* La2NbO5 (Pnma), (110) surface: r²SCAN γ_surf 0.68 J/m2
* CdAlSbSe (R3m, no. 160), (01-15) face: r²SCAN (remark: may be polar) γ_surf 0.66 J/m2
* BaCuSeF (P4/nmm, no. 129), (102) face: r²SCAN+rVV10 γ_surf 0.58 J/m2
* Nd2ScSi2 (P4/mbm, no. 127), (221) face: r²SCAN γ_surf 1.30 J/m2
* Co3Ir5 (C2/c, no. 15), (010) face: r²SCAN γ_surf 2.44 J/m2
* ordered TiGe1.5Si0.5 (Pmma, no. 51), (001) face: r²SCAN γ_surf 1.21 J/m2
* MgPd6Al8 (R-3, no. 148), (10-10) face: r²SCAN γ_surf 1.42 J/m2
* ErAgPb (P-62m), (11-22) surface: r²SCAN γ_surf 1.06 J/m2
* ZrAu2Cd (Fm-3m, no. 225), (211) face: r²SCAN γ_surf 1.40 J/m2
* LiCaSnN (I4mm, no. 107), (110) face: r²SCAN+rVV10 γ_surf 0.68 J/m2
* CsCeS2 (R-3m, no. 166), (10-14) face: r²SCAN γ_surf 0.35 J/m2
* FeCuGa (P4/nmm), (111) surface: r²SCAN γ_surf 1.48 J/m2
* Mn3Co4Al (Im-3m, no. 229), (100) face: r²SCAN γ_surf 2.26 J/m2
* SrPd5 (P6/mmm, no. 191), (11-21) face: r²SCAN γ_surf 1.36 J/m2
* La3Te4 (I-43d), (100) surface: r²SCAN+rVV10 γ_surf 0.68 J/m2
* CuHg2GaSe4 (I-4, no. 82), (110) face: r²SCAN γ_surf 0.35 J/m2